According to PBE, Hf3V2N5 [R-3m, #166] has a DOS within ~0.2 eV of EF of 0.510 states/eV per atom, a spin polarisation in the vicinity of the Fermi level of 21.38 % and a maximum atom-resolved spin moment of 0.678 μB.